{"compound": "Heusler AlFe2Mn", "space_group": "#225", "system": "Pt_Al, x_Pt = 25%", "method": "DFT (PBEsol)", "remark": "not the ground state", "DOS near EF (about ±0.4 eV) [states/eV per atom]": 1.344, "spin polarization near EF [%]": 47.53, "net spin magnetisation per cell [μB]": 9.957, "largest on-site spin moment [μB]": 2.311}
{"compound": "Pt5Se7Te3", "space_group": "#8", "system": "isolated sheet, thickness of 2 layers", "method": "DFT-LDA", "theoretical energy gap [eV]": 0.00}
{"compound": "Cd3ZnSTe3", "space_group": "Amm2", "method": "r2SCAN meta-GGA", "Debye characteristic temperature from elastic data [K]": 182.9}
{"compound": "PdSe6WZr", "system": "Sb_Se (site 4 of 6) in a sheet, 1/18 substitution", "method": "DFT (PBEsol)", "ΔE_sub [eV]": 0.76}
{"compound": "Al4O11Y4", "space_group": "#6", "system": "neutral v_Al (5-fold site), 38-atom cell, chemical potentials of the pure elements", "method": "HSE06 hybrid DFT", "formation energy [eV]": 2.60}
{"compound": "Al3HfMn8", "space_group": "#156", "system": "neutral Hf_Al (next to 3 Al, 1 Hf and 12 Mn), 36-atom cell, chemical potentials of the pure elements", "method": "r2SCAN meta-GGA", "remark": "doubtful", "formation energy [eV]": -0.52}
{"compound": "AsIn2N", "space_group": "#1", "system": "neutral v_N (site 3 of 3), 24-atom cell, chemical potentials of the pure elements", "method": "HSE06 hybrid DFT", "remark": "doubtful: it includes the strain energy of another functional's geometry", "formation energy [eV]": 0.46}
{"compound": "Mo4Se7S", "space_group": "R3m", "method": "rev-vdW-DF2", "mean atomic volume [Å³/atom]": 20.3}